When a Cr-on-Ga substitution (Cr_Ga) in cubic gallium phosphide is calculated with r2SCAN meta-GGA, the minimum Cr–P interatomic distance in charge state +1 is 2.33 Å, the off-centre displacement of the Cr atom at charge +1 is 0.08 Å, the minimum Cr–P interatomic distance in charge state 0 is 2.35 Å, the off-centre displacement of the Cr atom at charge 0 is 0.06 Å, the minimum Cr–P interatomic distance in charge state -1 is 2.36 Å and the off-centre displacement of the Cr atom at charge -1 is 0.01 Å.